GdZnAsO (P4/nmm, no. 129); HSE; magnetic moment: 1.8 μB per atom
FePd3Ag (Cmcm); r2SCAN+rVV10; magnetic moment: 0.8 μB per atom
Co$_{5}$Al$_{4}$Ge (P4/mmm, no. 123); MS-B86bl; magnetic moment: 0.2 μB per atom
Sr$_{3}$RuO$_{6}$ (C2/m, no. 12); r²SCAN; magnetic moment: 0.2 μB per atom
PuMg$_{2}$ (Fd$\bar{3}$m, no. 227); LDA (VWN); magnetic moment: 2.0 μB per atom
La$_{2}$Ni$_{3}$MnSn$_{4}$ (P$\bar{4}$m2, no. 115); AM05 (remark: not the ground state); magnetic moment: 0.4 μB per atom
ordered PuAs$_{0.75}$P$_{0.25}$ (Pm$\bar{3}$m, no. 221); LDA (VWN); magnetic moment: 2.5 μB per atom
Ru$_{3}$Co$_{4}$Sn$_{2}$ (P$\bar{3}$m1, no. 164); OFR2 (remark: not the ground state); magnetic moment: 0.4 μB per atom
MnOF (P4$_{1}$2$_{1}$2, no. 92); OFR2 (remark: not the ground state); magnetic moment: 1.3 μB per atom
Ca$_{2}$RuPtO$_{6}$ (C2/m, no. 12); r2SCAN+SOC; magnetic moment: 0.2 μB per atom
MnGe$_{3}$S$_{4}$ (Pmmm, no. 47); GGA-PBEsol (remark: not the ground state); magnetic moment: 0.6 μB per atom
V$_{2}$Mn$_{3}$Al (Cmmm, no. 65); MS-B86bl (remark: doubtful); magnetic moment: 0.7 μB per atom
Zr$_{5}$CrN$_{6}$ (C2/m, no. 12); GGA-PBEsol (remark: not the ground state); magnetic moment: 0.2 μB per atom
SrCaFeN$_{2}$ (C2/m, no. 12), -2.25% strain along [100], no Poisson relaxation; r²SCAN; magnetic moment: 0.0 μB per atom
nickel selenite (Pnma, no. 62), (001)-plane biaxial strain: -1.5%; r2SCAN+rVV10 (remark: not the ground state); magnetic moment: 0.4 μB per atom
fcc cobalt, -3% [001] uniaxial strain; HSE; magnetic moment: 1.8 μB per atom; vs experiment: unstrained Co (fcc, Fm-3m): saturation moment per atom = 1.8 μB